Computed values

Q: What does r2SCAN with half a core hole give for an O atom (neighbours Zn at 2.01 Å (which has 5 O), In at 2.10 Å (6 O), In at 2.10 Å (5 O), In at 2.27 Å (6 O)) in amorphous In-Ga-Zn oxide (In:Ga:Zn = 5:1:3) (defect-free, quenched sample 6, 1 eV broadening, energy scale calibrated to ZnO's measured peak) (remark: not checked against measurements; a learned potential made the glass)?
A: The oxygen K-edge photoabsorption cross section at peak 1 of 4 is 0.75 Mb, the oxygen K-edge photoabsorption cross section at peak 2 of 4 is 1.00 Mb, the O K-edge absorption cross section at the 3rd of 4 peaks is 0.95 Mb and the photoabsorption cross-section σ at O K-edge peak 4 of 4 is 0.61 Mb.

Q: What does r2SCAN with a full core hole give for an O atom (of a hydroxyl; neighbours Ga at 1.93 Å (which has 4 O), Ga at 1.98 Å (4 O); H at 0.975 Å; 0.98 Å from the defect) at interstitial H (charge +1; as a hydroxyl; nearest metals Ga at 2.4 Å, Ga at 2.5 Å, Zn at 2.8 Å, In at 3.4 Å and Zn at 3.5 Å) in amorphous In-Ga-Zn oxide (In:Ga:Zn = 1:3:6) (1 eV broadening, energy scale calibrated to ZnO's measured peak) (remark: not checked against measurements; a learned potential made the glass)?
A: The oxygen K-edge photoabsorption cross section at peak 1 of 2 is 2.08 Mb and the oxygen K-edge photoabsorption cross section at peak 2 of 2 is 0.51 Mb.